Computed values

HSE06 hybrid DFT predicts that Zr on Hf's site next to interstitial Cu in monoclinic HfO2 (P21/c) (charge 0, spin 1/2, about C1 symmetry, nucleus: Hf with 7 O at 2.04 to 2.25 Å, 3.41 Å from the atom with the most spin) (remark: hardly checked against measurements for such a metal; this charge is never the stable one; the isotropic part lacks core polarization) has a ¹⁷⁷Hf HFC principal value A_ii (lowest in magnitude) of 19.9 MHz, a ¹⁷⁷Hf A-tensor eigenvalue of intermediate magnitude of 21.5 MHz and a ¹⁷⁷Hf principal hyperfine coupling constant (largest in magnitude) of 22.0 MHz.